compound	symmetry	theory	result
HfZrFe2	Fm-3m	r²SCAN	unscreened Drude plasma energy 3.94 eV; energy of the lowest plasmon mode 11.70 eV; solar energy absorption of an opaque layer 44 %; daylight transmission at 10 nm thickness 21 %; average interband ε₂ between 800 and 2500 nm 35
Sn₂NiLa₈	C2/m	r²SCAN	width of the hyperbolic region 0.00 eV; average interband ε₂ between 800 and 2500 nm 43
AlK₃O₃	C2/m	r²SCAN	Vzz(Al) 3.03 ×10²¹ V/m²; ηQ(Al) 0.21; size of the Al NMR quadrupolar coupling CQ 10.7 MHz; highest Al NQR frequency 3.20 MHz
NbFeTe₄	Pmn2₁	r2SCAN+rVV10	spontaneous magnetization 0.082 T; electron spin polarisation at εF 29 %
Cs2YNpSe4	P2/m	r2SCAN+rVV10	atomic volume 33 Å³ per atom
Cu4Ag2Au5	C2/m	r²SCAN	n(Cu 3d) per atom summed over filled states 9.8; occupied Cu 3d band center relative to the Fermi level -2.46 eV; n(Ag 4d) per atom summed over filled states 9.9; occupied Ag 4d band center relative to the Fermi level -4.89 eV; n(Au 5d) per atom summed over filled states 9.8; occupied Au 5d band center relative to the Fermi level -4.63 eV
NiTiP₂O₈	P2₁/m	r2SCAN+U shifted to the HSE06 gap	static refractive index n(0) 1.86; ion-clamped dielectric constant 3.45; real part of the complex refractive index at 589 nm 1.90; static electronic birefringence 0.078; Δn(589 nm) 0.090; constringence 25
C₅H₅Cl₂Ru	C2/c	HSE06	computed Eg 2.2 eV
half-Heusler NiMnAs	-	r²SCAN	reflectivity at 450 nm 44 %; reflectivity at 550 nm 38 %; reflectivity at 633 nm 38 %; reflectivity at 650 nm 38 %
NiSmSb₂	P4/nmm	r²SCAN	average Bader charge of Sm 1.55 e; average Bader charge of Ni -0.35 e; average Bader charge of Sb -0.60 e
Sn₄Cu₄Ca₃	Immm	r²SCAN	ρλ figure of merit along the worst transport axis 20.7 ×10⁻¹⁶ Ω m²
AgPtMgSc	F-43m	r²SCAN	n(Sc 3d) per atom summed over filled states 1.9; occupied Sc 3d band center relative to the Fermi level -2.41 eV; n(Pt 5d) per atom summed over filled states 9.2; occupied Pt 5d band center relative to the Fermi level -3.39 eV; n(Ag 4d) per atom summed over filled states 9.8; occupied Ag 4d band center relative to the Fermi level -5.56 eV